Computed values

formula & case & theory & remark & ¹¹⁵In C_Q [MHz] \\
\hline
In-Ga-O in the amorphous phase (In:Ga at. ratio 2:1) & In atom (bonded to 4 O; to 5 O without the defect; 3.03 Å from the defect) at interstitial H (charge -1; as a hydroxyl; nearest metals In at 2.8 Å, In at 2.8 Å, In at 3.0 Å, In at 3.0 Å and In at 3.2 Å) & HSE06 on r²SCAN geometries & such values missed their lab check, which had only other elements; a learned potential made the glass; metals trap two of the electrons, and in HSE06 such forms are almost never as stable as charge +1; includes a lasting rearrangement of the glass & 258 \\
amorphous phase of In-Ga-Zn-O with 4:1:1 cation stoichiometry & In atom (bonded to 5 O at 2.02 to 2.22 Å), quenched sample no. 5, free of defects & LAK on r²SCAN geometries & such values missed their lab check, which had only other elements; a learned potential made the glass & 151 \\